First-principles data

the gas-phase dissociative ionization e⁻ + 1-C6H12 → CH3CH2CHCH2CHCH2⁺ + H + 2 e⁻ (parent molecule: 1-hexene) was studied in r²SCAN-D4//ωB97X-D3(BJ), where its thermochemical reaction threshold ΔE(0 K) equals 10.70 eV.
The etch step CF4(g) → CF3 (on 1 Cu) + F (on 2 Cu) (CF4 breaking its C-F bond) on bare Cu(100) (1.01 nm² cell) was studied in rev-vdW-DF2//r²SCAN+rVV10 (remark: not checked against measurements), where its activation barrier relative to the adsorbed state equals 1.62 eV, its transition-state energy relative to the separated reactants equals 1.51 eV, its transition-state energy relative to the final state, E<sub>TS</sub> − E<sub>FS</sub> equals 1.62 eV and its overall barrier (largest rise from any state to a later one) equals 1.62 eV.
Within DFT (r2SCAN), B2 ScRh (Pm-3m) (r2SCAN structure) is found to have a specific Sharvin conductance, (001) plane of 0.422 ×10¹⁵ S/m², a specific Sharvin conductance, (110) plane of 0.436 ×10¹⁵ S/m² and a specific Sharvin conductance, (111) plane of 0.440 ×10¹⁵ S/m².
Within transition-state theory with Eckart tunneling on r²SCAN-D4//ωB97X-D3(BJ), the gas-phase reaction MoOF4 + SiH3NHSiH3 → Mo(N(SiH3)2)(OH)F4 (second reactant: a molecular model of an imide bridge; surface modeled: silicon nitride) (remark: not checked against measurements) is found to have a log10 k at 100 °C (high-pressure limit, k in cm³ molecule⁻¹ s⁻¹) of -32.8, a log10 k at 200 °C (high-pressure limit, k in cm³ molecule⁻¹ s⁻¹) of -29.1, a log10 k at 300 °C (high-pressure limit, k in cm³ molecule⁻¹ s⁻¹) of -26.7 and a log10 k at 400 °C (high-pressure limit, k in cm³ molecule⁻¹ s⁻¹) of -25.0.